Simulation summary

Formula	Symmetry	Method	Spectral reflectance R(λ) at 450 nm [%]	Spectral reflectance R(λ) at 550 nm [%]	Spectral reflectance R(λ) at 633 nm [%]	Spectral reflectance R(λ) at 650 nm [%]
Pd9CuGa2	P4/mmm	r2SCAN meta-GGA	56	64	65	65
Zr4Mn7Ge6	Im-3m	r2SCAN meta-GGA	46	46	51	52